Simulation summary

We ran transition-state theory on ωB97M-V//PBE0-D3(BJ) on the gas-phase reaction Sc(OEt)3 + H2O → Sc(OH)(OEt)2 + EtOH (remark: not checked against measurements; the saddle lies below the separated products; the reactants first form a complex; the barrier from the reactants' complex may be much higher; at the collision or kT/h limit) and found that its log10(k′/s⁻¹), with k′ the pseudo-first-order rate constant at 100 Pa co-reactant and 200 °C is 7.0.
We ran transition-state theory on r²SCAN-D4//PBE0-D3(BJ) on the gas-phase reaction SiH2(NEt2)2 + HF → SiH2F(NEt2) + HNEt2 (remark: not checked against measurements; the reactants first form a complex; the barrier from the reactants' complex may be much higher) and found that its log10(k′/s⁻¹), with k′ the pseudo-first-order rate constant at 100 Pa co-reactant and 200 °C is 2.7, its log10(k′/s⁻¹), with k′ the pseudo-first-order rate constant at 100 Pa co-reactant and 300 °C is 2.5 and its log10(k′/s⁻¹), with k′ the pseudo-first-order rate constant at 100 Pa co-reactant and 400 °C is 2.4.
When the gas-phase reaction La(Me-amd)3 + H2O → La(OH)(Me-amd)2 + HMe-amd (Me-amd: N,N'-dimethylacetamidinato) is calculated with transition-state theory on r²SCAN-D4//PBE0-D3(BJ) (remark: not checked against measurements; the saddle lies below the separated products; the reactants first form a complex; the barrier from the reactants' complex may be much higher; at the collision or kT/h limit), the log10(k′/s⁻¹), with k′ the pseudo-first-order rate constant at 100 Pa co-reactant and 400 °C is 6.9.